First-principles data

Formula & Space group & Case & Functional & Computed smallest direct gap [eV] \\
\hline
Ba3ZrTi2O9 & P4/mmm & +1% biaxial strain in the (001) plane, other dimensions held & DFT-PBEsol & 1.919 \\